Simulation summary

SG4 predicts that Al1 Au2 In1 Pd8 (#2) has a volume of 15 Å³ per atom. MACE-MPA-0+D3(BJ) (machine-learned potential) gives O2 S1 Sb1 Y1 (#156) a formation energy of -2.2 eV per atom. HSE12s predicts that IrNiSn4 (R-3m) has a computed band gap of 0.0 eV. GGA-PBEsol gives N1 Zn2 (#58) (keeping the Co2N lattice) a density of states within about 0.2 eV of the Fermi level of 0.343 states/eV per atom.